DFT results

r2SCAN meta-GGA gives an O vacancy (charge +1; the missing O was bonded to 2 In, 1 Ga and 1 Zn; nearest metals In at 1.9 Å, Zn at 2.3 Å, In at 2.8 Å, Ga at 3.3 Å and Ga at 3.4 Å) in non-crystalline InGaZnO4 formed by cooling at 270 kelvin per picosecond (remark: not checked against measurements; a learned potential made the glass; it may ionize in a larger cell; this form is never the stable one in HSE06) a standard deviation σ of the entire In, Ga and H hyperfine pattern in ESR of 463.2 mT, an overall ESR hyperfine broadening from In, Ga and H nuclei (standard deviation σ, single dominant nucleus excluded) of 27.3 mT and a spin participation ratio (as a fraction of a cell of about 170 atoms) of 0.037.